Mg2SnSiP4 (001) surface (I-4, #82), top layer half a plane of P, then MgSi, from the bulk band edges by DFT-r2SCAN => ionisation energy 5.97 eV
cadmium sulfide (11-20) surface (R3m, #160), top layer CdS, then CdS, from the bulk band edges by r2SCAN+rVV10 => electron affinity 4.75 eV [measured: CdS (P63mc): electron affinity = 4.5 eV (n-type)]